Q: What does r²SCAN give for NiPd₂Sn₄ (R3̄m, #166)?
A: The atomic volume is 20.2 A^3/atom.

Q: What does r2SCAN+rVV10 give for BaEuCu2Sb2 (P-3m1)?
A: The theoretical Eg^SOC is 0.00 eV.

Q: What does r²SCAN give for Y₃BiS₂ (P3̄m1, #164)?
A: The imaginary part of the dielectric constant due to interband transitions at 0.5 eV is 41, the imaginary part of the dielectric constant due to interband transitions at 0.75 eV is 21, the imaginary part of the dielectric constant due to interband transitions at 1 eV is 29, the imaginary part of the dielectric constant due to interband transitions at 1.25 eV is 19, the imaginary part of the dielectric constant due to interband transitions at 1.5 eV is 16 and the imaginary part of the dielectric constant due to interband transitions at 2 eV is 6.3.

Q: What does r²SCAN give for RaU₂O₇ (I4₁/amd, #141)?
A: The formation energy from the elements is -3.37 eV/atom.

Task: estimate the r²SCAN result for HfMnPt₂ (P4/mmm, #123).
Answer: modulus of the Mn atomic spin moment with SO coupling 3.83 μB

Q: What does r²SCAN give for CaAu₂ZnGa₂ (P3̄m1, #164)?
A: The Drude plasma frequency is 6.31 eV, the Fermi velocity vF (rms) is 9.70 ×10⁵ m/s, the ρλ is 12.8 ×10⁻¹⁶ Ω m², the min. plasma freq. is 3.38 eV, the highest plasma frequency ωp in any direction is 7.35 eV and the ρ × λ (best axis) is 9.80 ×10⁻¹⁶ Ω m².

Q: What does r2SCAN + SOC give for CaTi5O11 (Pnma)?
A: The energy separation of the spin-split valence bands is 0.00 meV, the coefficient α of the SOC-induced valence-band spin splitting is 0.00 eV Å, the CB spin splitting is 0.00 meV and the conduction band spin splitting parameter αc is 0.00 eV Å.

Task: estimate the r2SCAN+U result for Ba₂VO₄ (Pnma, #62).
Answer: average on-site plus induced spin moment μs per V 1 μB